Simulation summary

U2AsN2 [P-3m1] was studied in hybrid DFT (HSE06), where its computed band gap equals 0.00 eV.
Be2MnI8 [C2/m] was studied in r2SCAN+U+rVV10, where its computed band gap equals 0.00 eV.